* CuSrSBr in P4/nmm, No. 129: DFT (PBEsol) calculated smallest valence-to-conduction band gap at the same k-point 0.449 eV